calcite (CaCO3): calculated and measured properties

C12
- calculated, revPBE: 49.6 GPa
- calculated, rev-vdW-DF2: 62.7 GPa
- calculated, HSE06: 60.7 GPa
- calculated, PBE: 56.8 GPa
- calculated, revTPSS: 58.7 GPa
- calculated, r2SCAN: 65.8 GPa
- calculated, LDA: 76.4 GPa
- calculated, r2SCANh: 66.7 GPa
- calculated, BLYP: 53.4 GPa
- calculated, PBEsol: 64.8 GPa
- calculated, r2SCAN+D3: 68.6 GPa
- calculated, vdW-DF3-opt2: 65.2 GPa
- calculated, BEEF-vdW: 51.4 GPa
- calculated, PBE0: 61 GPa
- measured: 55.41 GPa (calcite, single crystal, 298 K)
- measured: 53.9 GPa (calcite)

Debye temperature
- calculated, PBEsol: 501.1 K
- calculated, r2SCAN: 508 K
- measured: 495 K (298 K, from elastic constants, sound velocities)
- measured: 498.6 K (calcite, single crystal, 298 K, from elastic constants, Hill average from single-crystal elastic constants, ultrasonic pulse)
- measured: 487 K (from elastic constants)
- measured: 494.5 K (calcite, single crystal, 298 K, from elastic constants, Hill average from single-crystal elastic constants, ultrasonic pulse)